Compound & Symmetry & Functional & Remark & Result \\
\hline
In$_{17}$NbSe$_{27}$ & P1 & r2SCAN+rVV10 & - & largest site-resolved magnetic moment 0.45 μB; saturation magnetization 0.00 T; magnitude of the spin polarization at the Fermi level 0.00 %; min(E$_{non}$-FM) − E$_{FM}$ -12 meV per magnetic atom \\
Nb$_2$Co$_4$P$_3$ & P-62m & DFT-r2SCAN & - & largest site-resolved magnetic moment 0.69 μB; saturation magnetization 0.27 T; magnitude of the spin polarization at the Fermi level 96 %; min(E$_{non}$-FM) − E$_{FM}$ 13 meV per magnetic atom \\
Lu$_3$Tl & P6$_3$/mmc & DFT-r2SCAN & the magnetic order is undecided & largest site-resolved magnetic moment 0.29 μB; saturation magnetization 0.16 T; magnitude of the spin polarization at the Fermi level 35 %; min(E$_{non}$-FM) − E$_{FM}$ 1 meV per magnetic atom \\
Co$_4$Ga$_3$Ge & Im-3m & DFT-r2SCAN & the magnetic order is undecided & largest site-resolved magnetic moment 0.84 μB; saturation magnetization 0.00 T; magnitude of the spin polarization at the Fermi level 0.00 %; min(E$_{non}$-FM) − E$_{FM}$ -1 meV per magnetic atom \\
NiAsO$_4$ & I4$_1$md & DFT-r2SCAN & - & largest site-resolved magnetic moment 0.97 μB; saturation magnetization 0.21 T; min(E$_{non}$-FM) − E$_{FM}$ 47 meV per magnetic atom \\
FeIrAl$_2$ & P4/mmm & DFT-r2SCAN & - & largest site-resolved magnetic moment 2.24 μB; saturation magnetization 0.00 T; magnitude of the spin polarization at the Fermi level 0.00 %; min(E$_{non}$-FM) − E$_{FM}$ -31 meV per magnetic atom \\
Y$_3$ZrO & Pm-3m & r2SCAN+rVV10 & - & largest site-resolved magnetic moment 1.20 μB; saturation magnetization 0.00 T; magnitude of the spin polarization at the Fermi level 0.00 %; min(E$_{non}$-FM) − E$_{FM}$ -116 meV per magnetic atom \\
Ca7Sc16VSe32 & C2/m & HSEsol & the magnetic order is undecided & largest site-resolved magnetic moment 2.59 μB; saturation magnetization 0.03 T \\